DFT results

With DD-r2SCANH with spin-orbit coupling, we obtain for BeCl3IK2 (space group P21, No. 4) a difference between the lowest direct and fundamental band gaps (E_dir − Eg) in DD-r2SCANH of 0.00 eV.

Calculations on B2F7Na (space group P1, No. 1) with DD-r2SCANH yield a difference between the lowest direct and fundamental band gaps (E_dir − Eg) in DD-r2SCANH of 0.01 eV.